First-principles data

| Crystal | Symmetry | System | Functional | Remark | Work function [eV] |
|---|---|---|---|---|---|
| (110)-oriented W3Cr2 surface | P4/mmm | film thickness 6.4 Å | GGA-PBEsol | - | 4.93 |
| (100)-oriented MgNiSn2 surface | Cmmm | film thickness 6.9 Å | HSE06 hybrid DFT | - | 4.29 |
| YNb2B6 | P6/mmm | (10-10) surface, 18.8 Å film | GGA-PBEsol | - | 5.03 |
| MnFeAl2 | - | (110) film, about 8 Å thick, with Ru for the outermost Fe | HSE06 hybrid DFT | doubtful | 4.57 |
| (110)-oriented MgTiAu4 surface | P4/mmm | film thickness 7.2 Å | GGA-PBEsol | - | 4.50 |
| Zr2PS2 | R-3m | free-standing 2D crystal, 2 monolayers | rVV10 | - | 5.59 |
| (110)-oriented Zr2VN2 surface | C2/m | film thickness 8.2 Å | MS-PBEl | - | 2.74 |
| Fe2Co2Ni | I4mm | (100) surface, 6.1 Å film | r2SCAN meta-GGA | - | 4.25 |
| (10-10)-oriented Pt3Cu2 surface | P-3m1 | film thickness 4.7 Å | BEEF-vdW | - | 5.48 |
| FePt2Ni | - | (100)-oriented slab, with a thickness of about 9 Å | HLE17 | - | 5.47 |
| TaPd2Zn | - | (110)-oriented slab, about 8 Å thick, with rhodium in place of the outermost palladium | GGA-PBEsol | - | 4.71 |
| (11-20)-oriented Cr2GaC surface | R-3m | film thickness 7.1 Å | r2SCAN meta-GGA | doubtful | 4.24 |